LDA gives Pd2Si2Th in I4/mmm a N(E) within ~0.4 eV of EF of 0.486 states/eV per atom. AM05 gives Al4CoNiPt2 in Amm2 (biaxially strained by +1.5% in the ordered crystal's own (001) plane) a N(E) within ~0.4 eV of EF of 0.489 states/eV per atom.